Simulation summary

model SiOCH: methylated a-SiO2, 2.8 Si-CH3 nm⁻², 1.4 OH nm⁻², butanoic acid adsorbed, cell footprint 1.45 nm² by ωB97M-V//r²SCAN+rVV10 (remark: not checked against measurements; one patch of a glass that a learned potential made; the slab may have a lower form) => molecular adsorption energy (negative if bound) -0.97 eV
bare TiN(100), (1-ethyl-1,4-cyclohexadiene)(ethylbenzene)ruthenium adsorbed on a full inhibitor layer of bis(dimethylamino)dimethylsilane (bound by SiMe2(NMe2)2 → SiC4H12N* + C2H6N*; 1.1 per nm²), 1.78 nm² cell by rev-vdW-DF2//r²SCAN+rVV10 (remark: not checked against measurements; its electronic state is in doubt) => molecular adsorption energy (negative if bound) -0.68 eV
clean Ru(0001) surface, tetrakis(ethylmethylamido)hafnium adsorbed on a full inhibitor layer of trimethoxy(propyl)silane (bound by Si(nPr)(OMe)3 → SiC6H15O3* + ½ H2; 1.9 per nm²), less one molecule per cell,, cell footprint 1.57 nm² by r²SCAN+rVV10 (remark: not checked against measurements; the inhibitors move aside, over an unknown barrier) => molecular adsorption energy (negative if bound) -2.30 eV
amorphous Al2O3 film surface with an areal OH density of 7.2/nm², bis(cyclopentadienyl)dihydridomolybdenum adsorbed on a full inhibitor layer of acetylacetone (enol) (bound by Hacac + OH* → C5H7O2* + H2O; 3.6 per nm²), less one molecule per cell,, cell footprint 1.11 nm² by r²SCAN+rVV10 (remark: not checked against measurements; one patch of a glass that a learned potential made; the slab has a lower form) => molecular adsorption energy (negative if bound) -0.66 eV
amorphous HfO2 film surface with an areal OH density of 6.7/nm², B2H6 adsorbed, cell footprint 1.19 nm² by HSE06-D3(BJ)//r²SCAN+rVV10 (remark: not checked against measurements; one patch of a glass that a learned potential made) => molecular adsorption energy (negative if bound) -0.64 eV
clean W(110) surface, (cyclopentadienyl)tris(dimethylamido)hafnium adsorbed on a full inhibitor layer of trichloro(propyl)silane (bound by Si(nPr)Cl3 → SiC3H7* + 3 Cl*; 1.3 per nm²), cell footprint 1.48 nm² by rev-vdW-DF2//r²SCAN+rVV10 (remark: not checked against measurements; the inhibitors move aside, over an unknown barrier) => molecular adsorption energy (negative if bound) -0.81 eV
a-Si3N4 with an areal density of 4.3 per nm² for NH2 and 4.3 per nm² for NH, tricarbonyl(trimethylenemethane)ruthenium adsorbed on a full inhibitor layer of CF3COOH (bound by CF3COOH + NH2* → C2O2F3* + NH3; 3.4 per nm²), cell footprint 1.16 nm² by r²SCAN+rVV10 (remark: not checked against measurements; one patch of a glass that a learned potential made; the slab has a lower form) => molecular adsorption energy (negative if bound) -0.61 eV
bare Mo(110), butanal adsorbed, 1.12 nm² cell by r²SCAN+rVV10 => molecular adsorption energy (negative if bound) -2.60 eV
clean Cu(111) surface, phenylphosphonic acid adsorbed, cell footprint 0.88 nm² by optB88-vdW//r²SCAN+rVV10 (remark: not checked against measurements) => molecular adsorption energy (negative if bound) -1.22 eV